First-principles data

According to HSE06 on r²SCAN geometries, MgZnO2 (Pmc2₁) with 12.5% Sn substitution for Zn (2.6×10²¹ cm⁻³) (chemically ordered alloy, periodic neutral impurities, r2SCAN lattice of the undoped host, spin-orbit coupling neglected) (remark: not checked against measurements; the host is distorted throughout the cell) has a calculated gap between the doped cell's filled and empty bands (at the sampled k-points) of 2.875 eV.

According to r2SCAN, SiGe (space group F-43m) doped with S to 1.5×10²¹ cm⁻³ (6.25% substitution of Si) (alloy with chemical order, periodic uncharged dopants, r2SCAN-optimized lattice of the undoped material, site-symmetry group -43m, spin-orbit effects ignored) (remark: not checked against measurements; another form is close in energy, and other methods may prefer it; a negative gap means that bands overlap; its carriers are neither clearly free nor bound) has a calculated gap between the doped cell's filled and empty bands (at the sampled k-points) of -0.008 eV.

At the LAK on r²SCAN geometries level, Zn2SnO4 (P4122) with Mo on 6.25% of the Sn sites (7.7×10²⁰ cm⁻³) (periodic array of neutral dopants, at the undoped r2SCAN lattice, no spin-orbit coupling) (remark: not checked against measurements; other states lie between the host-like edges) shows a calculated gap between the doped cell's filled and empty bands (at the sampled k-points) of 0.605 eV.

At the r²SCAN on r²SCAN+rVV10 geometries level, 2H-MoSe2 (space group P63/mmc) doped with 2.0×10²¹ cm⁻³ fluorine occupying 6.25% of the selenium sites (bulk, supercell with neutral dopants, fixed undoped r2SCAN+rVV10 lattice, Wyckoff site symmetry m, spin-orbit coupling omitted) (remark: not checked against measurements; another form is close in energy, and other methods may prefer it; other states lie between the host-like edges) shows a calculated gap between the doped cell's filled and empty bands (at the sampled k-points) of 0.478 eV.

According to HSE06 on r²SCAN geometries, SiGe (F-43m) with S on 3.12% of the Si sites (7.3×10²⁰ cm⁻³) (ordered alloy, periodic array of neutral dopants, at the undoped r2SCAN lattice, site symmetry -43m, no spin-orbit coupling) (remark: not checked against measurements; another form is close in energy, and other methods may prefer it; its carriers are neither clearly free nor bound) has a calculated gap between the doped cell's filled and empty bands (at the sampled k-points) of 0.173 eV.